Calculated properties

HSE06 hybrid DFT run on ScPt2Zn (#119), (100) facet, 3.8 Å thin film finished: work function = 3.49 eV